Ba2Sr2HfSnS8 (space group Pm) was studied in r2SCAN (remark: doubtful: the cell and its end members may not have kept one structure), where its energy of mixing from BaSrSnS4 and BaSrHfS4 in the P21/m structure equals 0.490 meV/atom.